Task: estimate the r2SCAN result for tetragonal In₇P₅As₂ in I4̄m2, No. 119 (+1.5% (100) biaxial strain).
Answer: strain energy per atom 4.690 meV/atom and direction-averaged in-plane stress σip (positive for tension) 1.890 GPa

Q: What does SevenNet-l3i5 (machine-learned potential) give for Ir2Pd2CoNi3Si4 in Fmm2 (+0.75% shear strain between [010] and [100])?
A: The strain energy per atom is 0.212 meV/atom and the τ_shear is 0.701 GPa.

Q: What does MACE-MPA-0+D3(BJ) (machine-learned potential) give for ZrTiS4 in P2/m (-3% biaxial strain in the (100) plane)?
A: The strain energy per atom is 21.37 meV/atom and the direction-averaged in-plane stress σip (positive for tension) is -5.673 GPa.

Task: estimate the PBEsol result for AgCuHgGeTe4 in I-4 (+1.6% uniaxial strain along [110], other dimensions held).
Answer: strain energy per atom 1.701 meV/atom and tension-positive uniaxial stress 1.210 GPa

Task: estimate the PET-MAD-S 1.6 (machine-learned potential) result for TaW3C2N2 in Cm (+1.6% uniaxial strain along [001], other dimensions held).
Answer: strain energy per atom 4.431 meV/atom and tension-positive uniaxial stress 8.399 GPa

Task: estimate the PET-OMat-S (machine-learned potential) result for orthorhombic Mn₃Sn₂ in Pnma, No. 62 (-0.75% (001) biaxial strain).
Answer: strain energy per atom 0.783 meV/atom and direction-averaged in-plane stress σip (positive for tension) -0.967 GPa

Task: estimate the MACE-MPA-0 (machine-learned potential) result for orthorhombic WCo₅ in Cmmm, No. 65 (-1.2% (001) biaxial strain).
Answer: strain energy per atom 3.869 meV/atom and direction-averaged in-plane stress σip (positive for tension) -4.709 GPa

Q: What does PET-OMat-S (machine-learned potential) give for tetragonal Fe₂PtNi₃ in P4/mmm, No. 123 (-1.6% (001) biaxial strain)?
A: The strain energy per atom is 4.597 meV/atom and the direction-averaged in-plane stress σip (positive for tension) is -3.996 GPa.

Q: What does PET-OMAD-S (machine-learned potential) give for tetragonal Nb₃Au₂ in I4/mmm, No. 139 (+1% (001) biaxial strain)?
A: The strain energy per atom is 2.839 meV/atom and the direction-averaged in-plane stress σip (positive for tension) is 2.607 GPa.

Task: estimate the CHGNet 0.3.0 (machine-learned potential) result for tetragonal Zr₅WZn₂ in I4/mmm, No. 139 (-1% (110) biaxial strain).
Answer: strain energy per atom 0.848 meV/atom and direction-averaged in-plane stress σip (positive for tension) -0.653 GPa

Task: estimate the r2SCAN result for rock salt yttrium mononitride in Fm3̄m, No. 225 (shear strain of +3.38% between the [001] and [110] directions).
Answer: strain energy per atom 6.878 meV/atom and τ_shear 4.445 GPa

Q: What does WC give for antiperovskite Ca₃SnO (+0.75% (110) biaxial strain)?
A: The strain energy per atom is 1.063 meV/atom and the direction-averaged in-plane stress σip (positive for tension) is 1.034 GPa.

Task: estimate the PET-OMat-S (machine-learned potential) result for palmierite-type barium orthovanadate (+1% (0001) biaxial strain).
Answer: strain energy per atom 1.101 meV/atom and direction-averaged in-plane stress σip (positive for tension) 1.040 GPa

Task: estimate the PET-OMat-S (machine-learned potential) result for monoclinic Sr₂PbB₃P₃O₁₅ in C2, No. 5 (+3% [100] uniaxial strain).
Answer: strain energy per atom 3.692 meV/atom and tension-positive uniaxial stress 3.091 GPa

Q: What does Stillinger-Weber (force field) give for Cd3ZnSSe3 in P3m1 (-0.75% uniaxial strain along [1-100])?
A: The strain energy per atom is 0.400 meV/atom and the tension-positive uniaxial stress is -0.674 GPa.

Task: estimate the GFN1-xTB (tight binding) result for Sn3Ge2Si7 in P3m1 (-1% biaxial strain in the (11-20) plane).
Answer: strain energy per atom 1.666 meV/atom and direction-averaged in-plane stress σip (positive for tension) -1.132 GPa

Task: estimate the PBEsol result for Ta3N5 in Cmcm (+1% biaxial strain in the (100) plane).
Answer: strain energy per atom 2.669 meV/atom and direction-averaged in-plane stress σip (positive for tension) 3.459 GPa

Q: What does PET-OMAD-S (machine-learned potential) give for Ru5RhPt2 in P3m1 (+1.5% uniaxial strain along [11-20])?
A: The strain energy per atom is 3.856 meV/atom and the tension-positive uniaxial stress is 5.811 GPa.

Q: What does vdW-DF3-opt1 give for rhombohedral La₅Y₃Sb₈ in R3̄m, No. 166 (+1.5% (0001) biaxial strain)?
A: The strain energy per atom is 3.467 meV/atom and the direction-averaged in-plane stress σip (positive for tension) is 1.235 GPa.

Task: estimate the HSE06 result for cubic Pt₇Ni in Fm3̄m, No. 225 (-1% [111] uniaxial strain) (remark: doubtful: the cells may be in different spin or electronic states, so their differences needn't come from the stated change).
Answer: strain energy per atom -79.35 meV/atom and tension-positive uniaxial stress -3.620 GPa

Task: estimate the SevenNet-0 (machine-learned potential) result for monoclinic Mg₂Ge₂P₃As in Pm, No. 6 (uniaxial [001] strain of -3%, laterally clamped).
Answer: strain energy per atom 4.971 meV/atom and tension-positive uniaxial stress -2.276 GPa

Q: What does PBEsol give for hexagonal AuRhSe₂ in P6₃/mmc, No. 194 (shear strain of +6.75% between the [0001] and [112̄0] directions)?
A: The strain energy per atom is 3.734 meV/atom and the τ_shear is 0.835 GPa.

Task: estimate the PBEsol result for kesterite-type CZTSe (shear strain of +4.5% between the [100] and [001] directions).
Answer: strain energy per atom 5.070 meV/atom and τ_shear 1.599 GPa

Task: estimate the PET-OMat-S (machine-learned potential) result for tetragonal NbAlMo₆ in P4/mmm, No. 123 (+1.5% (001) biaxial strain).
Answer: strain energy per atom 6.519 meV/atom and direction-averaged in-plane stress σip (positive for tension) 4.324 GPa